Q: What does RPBE//rev-vdW-DF2 give for the elementary step N2H4* + * → NH2NH* + H* on Mo(111)?
A: The transition-state energy relative to the adsorbed reactant is 0.57 eV and the apparent activation energy relative to the gas-phase reactant is -0.12 eV.

Q: What does optB88-vdW//rev-vdW-DF2 give for the elementary step Ru(CH3)* + * → Ru(CH2)* + H* on Ru(0001) (remark: the same calculation in rev-vdW-DF2 missed its lab check)?
A: The transition-state energy relative to the adsorbed reactant is 0.64 eV.